First-principles data

* NaCdInS3 (Cm): TPSSh calculated band gap 2.23 eV
* TiPt2Se3S3 (R3), 1 + 1 superlattice: HSE06+D3 calculated band gap 1.61 eV
* cubic perovskite LaAlO3: DSH calculated band gap 5.74 eV [expt.: LaAlO3 (phase not stated): band gap 5.8 eV]
* MnCoGe (P63/mmc): HSE06 calculated band gap 0.00 eV
* PdRhAl4 (P4/mmm), 1 + 1 superlattice: MS2 calculated band gap 0.00 eV
* ZrTa3Sn2 (Fmm2): r2SCAN calculated band gap 0.00 eV
* CaIrPtGe2 (P4/nmm): PBEsol calculated band gap 0.00 eV
* V6GaIr (F4_132), 2 + 2 superlattice: PBEsol+DMFT calculated band gap 0.00 eV